Simulation summary

Formula  Space group  Functional  Result
Sc3GaO4  P-3  PET-MAD, harmonic, on a structure that the potential relaxed and DFT didn't  lowest optical phonon at Γ (negative if imaginary) by a learned potential -26 cm⁻¹; highest phonon at Γ without the LO shift by a learned potential 691 cm⁻¹; lowest phonon among the waves that double the cell (negative if imaginary) by a learned potential -26 cm⁻¹; most imaginary phonon (negative, or 0 if there is none) by a learned potential -26 cm⁻¹; top of the phonon spectrum by a learned potential 691 cm⁻¹
W2NiCu  Pbcm  DFT (r2SCAN)  volume 13.5 Å³ per atom